Computed values

Task: estimate the DFT-r2SCAN result for LaMn$_{4}$Ge$_{6}$ (lanthanum manganese germanide) in Cm, monoclinic.
Answer: EFG tensor eigenvalue V$_{zz}$ for La 4.72 ×10²¹ V/m², La-site field-gradient asymmetry parameter 0.08, La NQCC (absolute value) 23.5 MHz and maximum lanthanum nuclear quadrupole resonance (NQR) frequency 5.03 MHz

Task: estimate the DFT-r2SCAN result for Ac$_{2}$N$_{2}$Se in C2/c, monoclinic.
Answer: EFG tensor eigenvalue V$_{zz}$ for Se -3.61 ×10²¹ V/m² and Se-site field-gradient asymmetry parameter 0.37

Task: estimate the DFT-r2SCAN result for CHfSbTi in P$\bar{6}$m2, hexagonal.
Answer: EFG tensor eigenvalue V$_{zz}$ for Hf 9.91 ×10²¹ V/m², Hf-site field-gradient asymmetry parameter 0.00, Hf NQCC (absolute value) 807 MHz, maximum hafnium nuclear quadrupole resonance (NQR) frequency 173 MHz, EFG tensor eigenvalue V$_{zz}$ for Ti 1.02 ×10²¹ V/m² and Ti-site field-gradient asymmetry parameter 0.00

Task: estimate the r2SCAN+rVV10 result for Ba$_{2}$RhCu intermetallic in P6$_{3}$/mmc, hexagonal.
Answer: EFG tensor eigenvalue V$_{zz}$ for Ba -5.84 ×10²¹ V/m², Ba-site field-gradient asymmetry parameter 0.00, Ba NQCC (absolute value) 33.3 MHz, maximum barium nuclear quadrupole resonance (NQR) frequency 16.7 MHz, EFG tensor eigenvalue V$_{zz}$ for Rh 6.36 ×10²¹ V/m² and Rh-site field-gradient asymmetry parameter 0.00

Q: What does DFT-r2SCAN give for WFePt$_{4}$ intermetallic in P4/mmm, tetragonal?
A: The EFG tensor eigenvalue V$_{zz}$ for Fe is 1.87 ×10²¹ V/m² and the Fe-site field-gradient asymmetry parameter is 0.00.

Task: estimate the DFT-r2SCAN result for Y2RhIrGa2 in Pmc21.
Answer: EFG tensor eigenvalue V$_{zz}$ for Rh 5.33 ×10²¹ V/m² and Rh-site field-gradient asymmetry parameter 0.02

Q: What does r2SCAN+rVV10 give for C$_{8}$H$_{8}$ClIO in P2$_{1}$/c, monoclinic?
A: The EFG tensor eigenvalue V$_{zz}$ for O is -16.8 ×10²¹ V/m², the O-site field-gradient asymmetry parameter is 0.90, the O NQCC (absolute value) is 10.4 MHz, the maximum oxygen nuclear quadrupole resonance (NQR) frequency is 2.80 MHz, the EFG tensor eigenvalue V$_{zz}$ for I is 102 ×10²¹ V/m² and the I-site field-gradient asymmetry parameter is 0.03.

Q: What does r2SCAN+U give for Ba$_{6}$Y$_{2}$Fe$_{4}$O$_{15}$ (barium yttrium iron oxide) in P2/c, monoclinic?
A: The EFG tensor eigenvalue V$_{zz}$ for Y is -5.08 ×10²¹ V/m² and the Y-site field-gradient asymmetry parameter is 0.56.

Q: What does DFT-r2SCAN give for La$_{4}$MgZn$_{2}$ intermetallic in R$\bar{3}$m, rhombohedral?
A: The EFG tensor eigenvalue V$_{zz}$ for Mg is -0.44 ×10²¹ V/m², the Mg-site field-gradient asymmetry parameter is 0.00, the Mg NQCC (absolute value) is 2.09 MHz, the maximum magnesium nuclear quadrupole resonance (NQR) frequency is 0.628 MHz, the EFG tensor eigenvalue V$_{zz}$ for Zn is -0.76 ×10²¹ V/m² and the Zn-site field-gradient asymmetry parameter is 0.00.

Task: estimate the r2SCAN+rVV10 result for RaLa$_{2}$ZnS$_{5}$ (radium lanthanum zinc sulfide) in I4/mcm, tetragonal.
Answer: EFG tensor eigenvalue V$_{zz}$ for Zn -2.90 ×10²¹ V/m², Zn-site field-gradient asymmetry parameter 0.00, Zn NQCC (absolute value) 8.56 MHz and maximum zinc nuclear quadrupole resonance (NQR) frequency 2.57 MHz

Q: What does r2SCAN+rVV10 give for SrCa$_{3}$Pd intermetallic in Pmn2$_{1}$, orthorhombic?
A: The EFG tensor eigenvalue V$_{zz}$ for Sr is -3.93 ×10²¹ V/m², the Sr-site field-gradient asymmetry parameter is 0.15, the Sr NQCC (absolute value) is 29.0 MHz, the maximum strontium nuclear quadrupole resonance (NQR) frequency is 4.83 MHz, the EFG tensor eigenvalue V$_{zz}$ for Pd is 2.13 ×10²¹ V/m² and the Pd-site field-gradient asymmetry parameter is 0.03.

Q: What does r2SCAN+U+rVV10 give for CdMnGeCl6 in P42nm?
A: The EFG tensor eigenvalue V$_{zz}$ for Ge is -1.37 ×10²¹ V/m², the Ge-site field-gradient asymmetry parameter is 0.32, the Ge NQCC (absolute value) is 6.51 MHz and the maximum germanium nuclear quadrupole resonance (NQR) frequency is 1.08 MHz.